Calculated properties

formula & space group & case & method & result \\
\hline
Li$_2$MnSe$_4$Sn & I-4 & under biaxial strain of +3% in the (001) plane & HSE06 & largest normal-mode wavenumber at the simulation cell's Brillouin-zone center 332.0 1/cm; maximum spin magnetic moment on a single atom 4.544 μB; strain-induced change in total energy 4.231 meV/atom; mean in-plane stress σ$_∥$ (positive = tensile) 0.844 GPa \\
Cu2InGaSe4 & I-4 & - & PBEsol & cell volume per atom 22.8 Å³/atom \\
AgAuCa$_2$Te$_6$Y$_2$ & Amm2 & - & PBEsol & calculated bandgap 0.54 eV \\
NaPt$_2$Se$_3$ & R-3m & - & PBEsol & cell volume per atom 22.7 Å³/atom \\
HfIrCoAl & F-43m & - & HSE06 & softest optical mode frequency at q = 0 (negative if unstable) 163.5 1/cm \\
CGeTi$_2$ MAX phase & - & - & r2SCAN & E$_{form}$ -0.93 eV atom⁻¹ \\
Al$_2$BiLaO$_6$ & R3 & - & RPA@r2SCAN & E$_{form}$ -2.98 eV atom⁻¹ \\
HfSiTi & P4/nmm & - & HISS & C33 332.0 GPa; C44 107.3 GPa; Poisson's ratio (Hill) 0.271 \\
CuRh$_2$Ti & P4/mmm & - & LDA & E$_{form}$ -0.55 eV atom⁻¹ \\
Ga$_4$S$_3$Te & P3m1 & -2.25% biaxial strain in (0001), no Poisson relaxation & HSE06+D3(BJ) & calculated minimum direct band gap 1.061 eV; mean in-plane stress σ$_∥$ (positive = tensile) -3.971 GPa; strain-induced change in total energy 10.70 meV/atom \\
YAg2Al & Fm-3m & - & HSE06 & cell volume per atom 19.9 Å³/atom \\
InIr$_2$Y$_2$ & Immm & - & PET-OMAD-S (machine-learned potential) & cell volume per atom 21.0 Å³/atom \\